Computed values

wurtzite ZnO (P63mc), C on O's site, net spin 2 μB at charge 0 and 1 μB at charge -1 by DFT-HSE06 (remark: such energies were too low in their lab check) -> vertical photoionization energy (electron release from charge -1) 1.07 eV, vertical emission energy if radiative (hole capture at charge -1) 1.47 eV